{"compound": "BeZn3Te4", "space_group": "No. 215", "system": "F(Te), under the most favorable growth conditions for the defect", "method": "r²SCAN+rVV10 with HSE06 band edges", "formation energy with Fermi level at valence band top (charge +1) [eV]": 1.63, "formation energy with Fermi level at valence band top (charge 0) [eV]": 3.31, "formation energy with Fermi level at valence band top (charge -1) [eV]": 4.12, "formation energy with Fermi level at valence band top (charge -2) [eV]": 6.19, "formation energy with Fermi level at valence band top (charge -3) [eV]": 8.74}